Simulation summary

- cubic AgCdSb [No. 216], r²SCAN geometry: HSE06 (remark: without dispersion, so weakly bound layers or chains may lie too far apart) mean Fermi velocity 9.88 ×10⁵ m/s
- monoclinic Ni<sub>3</sub>Bi<sub>2</sub>S<sub>2</sub> [No. 12], r²SCAN geometry, cell setting with c < b < a: LAK mean Fermi velocity 6.35 ×10⁵ m/s
- monoclinic LiSn [No. 10], at the r2SCAN equilibrium geometry, lattice constants ordered b < a < c: HSE06 mean Fermi velocity 13.0 ×10⁵ m/s
- trigonal Li<sub>5</sub>In<sub>4</sub> [No. 164], r²SCAN geometry: r2SCAN + SOC mean Fermi velocity 9.94 ×10⁵ m/s
- cubic LaPt<sub>4</sub>Ge<sub>12</sub> [No. 204], r²SCAN geometry: HSE06 mean Fermi velocity 5.04 ×10⁵ m/s
- trigonal Ni<sub>2</sub>In<sub>3</sub> [No. 164], r²SCAN geometry: r2SCAN + SOC mean Fermi velocity 7.92 ×10⁵ m/s
- tetragonal YCo<sub>2</sub>Si<sub>2</sub> [No. 139], r²SCAN geometry: HSE06 mean Fermi velocity 7.81 ×10⁵ m/s
- ZrCu2Cd [Fm-3m], r2SCAN structure: PBEsol mean Fermi velocity 5.71 ×10⁵ m/s
- orthorhombic RhSn<sub>2</sub> [No. 64], r2SCAN-optimized geometry with lattice parameters b < c < a: HSE06 mean Fermi velocity 7.82 ×10⁵ m/s
- Heusler Pd<sub>2</sub>HfAl [No. 225], r²SCAN geometry: PBEsol (remark: the lattice has imaginary phonons at 295 K in one or more functionals) mean Fermi velocity 5.14 ×10⁵ m/s
- rhombohedral Al<sub>5</sub>Mo [No. 167], r²SCAN geometry: r2SCAN mean Fermi velocity 6.86 ×10⁵ m/s
- η-TiNi<sub>3</sub>, r²SCAN geometry: r2SCAN mean Fermi velocity 3.83 ×10⁵ m/s